DFT results

MgHgO2 [R-3m], -1% uniaxial strain along [1-100] by SCAN+rVV10 → volume 13.0 Å³/atom
Al₃PAs₂ [No. 44], biaxial ε∥ = -1.5%, (001) plane by rev-vdW-DF2 → computed band gap 1.29 eV